| Crystal | Symmetry | System | Functional | Result |
|---|---|---|---|---|
| Ga3PAs2 | Cm, No. 8 | +1% uniaxial strain along [010] | DFT (PBE) | longest As–neighbour distance in the first coordination sphere 2.510 Å; average lateral strain -0.215 % |
| MnP-type FeAs | - | -0.75% biaxial strain in the (100) plane | DFT (PBEsol) | longest As–neighbour distance in the first coordination sphere 2.445 Å; strain along the (100) plane normal 0.615 % |
| InGaPAs | Pmm2 | - | DFT (PBE) | longest As–neighbour distance in the first coordination sphere 2.634 Å |
| BaPdZnAs2 | C2/m, No. 12 | +1.6% biaxial strain in the (001) plane | DFT (PBE) | longest As–neighbour distance in the first coordination sphere 2.662 Å; strain along the (001) plane normal -0.942 % |
| InAlAsSb | Pmm2 | -3% biaxial strain in the (100) plane | DFT (PBE) | longest As–neighbour distance in the first coordination sphere 2.638 Å; strain along the (100) plane normal 2.227 % |
| InAlPAs | Pmm2 | -1.5% biaxial strain in the (001) plane | DFT (PBEsol) | longest As–neighbour distance in the first coordination sphere 2.591 Å; strain along the (001) plane normal 1.628 % |
| Co2PAs | Pmc21 | -2.4% biaxial strain in the (001) plane | DFT (PBEsol) | longest As–neighbour distance in the first coordination sphere 2.370 Å; strain along the (001) plane normal 2.239 % |
| Ca2Mg4AsBi3 | Cm, No. 8 | +1.2% uniaxial strain along [001] | DFT (PBE) | longest As–neighbour distance in the first coordination sphere 2.787 Å; average lateral strain -0.306 % |
| CuAlAs2P2 | C2, No. 5 | -0.5% biaxial strain in the (001) plane | DFT (PBEsol) | longest As–neighbour distance in the first coordination sphere 2.540 Å; strain along the (001) plane normal 0.238 % |
| Ga5AlP5As | Cm, No. 8 | at 1.5 GPa | DFT-LDA | longest As–neighbour distance in the first coordination sphere 2.421 Å; ΔV/V_0 -1.770 % |
| LuSbAs | C2 | +3% uniaxial strain along [010] | DFT (PBEsol) | longest As–neighbour distance in the first coordination sphere 3.230 Å; average lateral strain -0.839 % |
| arsenopyrite (FeAsS) | - | -2% biaxial strain in the (100) plane | DFT (PBEsol) | longest As–neighbour distance in the first coordination sphere 2.384 Å; strain along the (100) plane normal 0.728 % |
| In3GaSbAs3 | Pmm2, No. 25 | +2% biaxial strain in the (001) plane | r2SCAN meta-GGA | longest As–neighbour distance in the first coordination sphere 2.670 Å; strain along the (001) plane normal -2.121 % |
| NbMo3As4 | Pm, No. 6 | -0.5% biaxial strain in the (001) plane | DFT (PBEsol) | longest As–neighbour distance in the first coordination sphere 2.950 Å; strain along the (001) plane normal 0.496 % |
| Ga8P5As3 | Pm, No. 6 | +1% biaxial strain in the (100) plane | DFT (PBE) | longest As–neighbour distance in the first coordination sphere 2.496 Å; strain along the (100) plane normal -0.495 % |
| Ta2AsP | Imm2, No. 44 | +2.25% uniaxial strain along [100] | DFT (PBE) | longest As–neighbour distance in the first coordination sphere 2.624 Å; average lateral strain -0.688 % |
| InGa3As4 | Amm2, No. 38 | +3% biaxial strain in the (001) plane | r2SCAN meta-GGA | longest As–neighbour distance in the first coordination sphere 2.624 Å; strain along the (001) plane normal -2.822 % |
| TiWAs2 | Imm2, No. 44 | - | DFT (PBEsol) | longest As–neighbour distance in the first coordination sphere 2.578 Å |
| Co6AsP | C2 | -0.5% biaxial strain in the (010) plane | DFT (PBEsol) | longest As–neighbour distance in the first coordination sphere 2.430 Å; strain along the (010) plane normal 0.557 % |
| In6PNAs4 | Pmm2, No. 25 | - | DFT (PBEsol) | longest As–neighbour distance in the first coordination sphere 2.664 Å |
| ScTaIn2As2 | F222, No. 22 | +0.75% biaxial strain in the (001) plane | DFT (PBEsol) | longest As–neighbour distance in the first coordination sphere 3.093 Å; strain along the (001) plane normal -0.384 % |
| ZnSnPAs | I212121, No. 24 | - | DFT (PBEsol) | longest As–neighbour distance in the first coordination sphere 2.601 Å |
| In4As3Sb | Amm2, No. 38 | -3% biaxial strain in the (001) plane | DFT (PBEsol) | longest As–neighbour distance in the first coordination sphere 2.661 Å; strain along the (001) plane normal 3.263 % |
| InGa2AlAs4 | Pm, No. 6 | +0.8% uniaxial strain along [010] | DFT (PBEsol) | longest As–neighbour distance in the first coordination sphere 2.620 Å; average lateral strain -0.200 % |